Formula	Symmetry	Method	Formation energy [eV/atom]
triclinic Ca<sub>2</sub>Hf<sub>5</sub>O<sub>12</sub>	P1	GGA-PBE	-3.35